- trigonal MgAu2ZnGa in P3m1, no. 156: DFT (r2SCAN) ρλ along the worst axis 14.6 ×10⁻¹⁶ Ω m²
- monoclinic TlCoMnSe3 in P2_1/m, no. 11: hybrid DFT (HSE06) computed smallest direct gap 1.05 eV
- rhombohedral Y4RhCu2Zn in R-3m, no. 166: DFT (r2SCAN) Vzz at the Zn nucleus -1.36 ×10²¹ V/m², ηQ(Zn) 0.00, magnitude of CQ(Zn) 4.01 MHz, position of the highest-frequency peak in the zinc NQR spectrum 1.20 MHz
- monoclinic TlAuSnTe2 in P2/c, no. 13, 119Sn Mössbauer spectrum: r2SCAN+rVV10 Sn Mössbauer shift δ (w.r.t. CaSnO3 or SnO2) 2.97 mm/s, quadrupole splitting ΔEQ of Sn -1.09 mm/s, Vzz at the Sn nucleus 13.0 ×10²¹ V/m², ηQ(Sn) 0.28
- triclinic Ca2P2O7·2H2O in P-1, no. 2: DFT (r2SCAN) formation energy from the elements -2.3 eV per atom
- Zr3Fe2Co in Cmmm: DFT (r2SCAN) ⟨q_Bader⟩(Zr) 1.28 e, ⟨q_Bader⟩(Fe) -1.26 e, ⟨q_Bader⟩(Co) -1.30 e
- monoclinic Ca2Au2ZnIn3 in Cm, no. 8: DFT (r2SCAN) ρλ along the worst axis 21.2 ×10⁻¹⁶ Ω m²
- La3Mg2Ga4 in C2/m: DFT (r2SCAN) 5d orbital population per La atom (occupied states) 2.2, DOS-weighted average of E − EF over occupied La 5d states -1.66 eV, 4f orbital population per La atom (occupied states) 0.1, DOS-weighted average of E − EF over occupied La 4f states -1.08 eV, 4s orbital population per Ga atom (occupied states) 1.2, DOS-weighted average of E − EF over occupied Ga 4s states -6.07 eV